C12H24Ba2Cl2N4NiO18 in P-1, #2
functional: r2SCAN+U+rVV10
nearest neighbours (O–H): 0.97 Å
nearest neighbours (C–H): 1.08 Å
nearest neighbours (C–O): 1.24 Å
nearest neighbours (C–N): 1.33 Å
nearest neighbours (Ni–N): 2.04 Å
nearest neighbours (H–Cl): 2.09 Å

C4H9NO3 in P2_12_12_1, #19
functional: r2SCAN+rVV10
field gradient Vzz (N): 2.88 ×10²¹ V/m²
field gradient's asymmetry (N): 0.21
quadrupole coupling size (N): 1.42 MHz
highest NQR line (N): 1.14 MHz

CoFe2NZn in P4/mmm, #123
functional: r2SCAN
shear modulus: 88.3 GPa
Young's modulus: 230 GPa
Poisson ratio: 0.30
density: 7.73 g/cm³
hydrostatic bulk modulus: 196 GPa
universal anisotropy index: 0.66

H4MnO4P2 in R-3, #148
functional: HSE06
calculated least direct gap: 5.21 eV

AlIr4La2Sn3 in P-4m2, #115
functional: r2SCAN
states at the Fermi level: 0.67 per eV per atom

AsMnPd5 in P4/mmm, #123
functional: r2SCAN
log moment slope with log volume: 0.19
hydrostatic bulk modulus: 159 GPa

Ca2K2O7Si2 in P-31m, #162
functional: r2SCAN
mean Bader basin volume (K): 17.5 Å³
mean Bader basin volume (Ca): 11.5 Å³
mean Bader basin volume (Si): 2.9 Å³
mean Bader basin volume (O): 15.8 Å³

Cu3Pd2Sc4 in C2/m, #12
functional: r2SCAN
field gradient Vzz (Pd): -7.24 ×10²¹ V/m²
field gradient's asymmetry (Pd): 0.29
quadrupole coupling size (Pd): 115 MHz
highest NQR line (Pd): 34.1 MHz

Fe4Ir3Rh2 in C2/m, #12
functional: r2SCAN
elastic constant (C11): 399 GPa
elastic constant (C12): 206 GPa
elastic constant (C13): 128 GPa
elastic constant (C22): 349 GPa
elastic constant (C23): 172 GPa
elastic constant (C33): 408 GPa

Ag4PoSe in Amm2, #38
functional: r2SCAN
absorption of a small sphere in water (400 to 700 nm): 10 μm²/μm³
absorption of a small sphere in water (700 to 1350 nm): 4.7 μm²/μm³

Al4Ni3Pt in R3, #146
functional: r2SCAN
mean Bader charge (Ni): -1.57 e
mean Bader charge (Pt): -3.08 e
mean Bader charge (Al): 1.95 e

Cu4La5Mg4 in I4/m, #87
functional: r2SCAN
shear modulus: 13.5 GPa
Young's modulus: 36.9 GPa
Poisson ratio: 0.37
density: 5.39 g/cm³
hydrostatic bulk modulus: 46.4 GPa
universal anisotropy index: 1.0

AuI4NaO12 in P1, #1
functional: r2SCAN
mean electron effective mass: 4.90 m_e

Bi25FeO40 in P23
functional: r2SCAN+U
net magnetic moment: 0.08 μB/atom

cupric molybdate in Cmcm, #63
functional: r2SCAN
mean electron effective mass: 24.00 m_e

BaPt8Sr3 in R3m, #160
functional: r2SCAN
states at the Fermi level per eV per atom of its element (Ba 5d): 0.36
states at the Fermi level per eV per atom of its element (Sr 4d): 0.25
states at the Fermi level per eV per atom of its element (Pt 5d): 0.51